amorphous InGaZnO4 (a-InGaZnO4), In atom (bonded to 6 O; 3.15 Å from the defect) at interstitial H (charge +1; as a hydroxyl; nearest metals Ga at 2.5 Å, In at 2.7 Å, In at 2.8 Å, Ga at 3.1 Å and In at 3.1 Å)
functional: r²SCAN
remark: not checked against measurements; a learned potential made the glass; without the cell's charged background, about 0.2 eV higher per unit of positive charge; with the core hole its sign may differ
In 1s binding energy shift in the initial-state approximation, relative to the In mean in the pristine film: 0.22 eV
initial-state ΔBE(In 1s) vs. the same atom without the defect: -0.01 eV